Calculated properties

compound	symmetry	functional	volume per atom [Å3/atom]
orthorhombic Ba₄La₂Ni₆O₁₃	Fmmm	PBE+U	15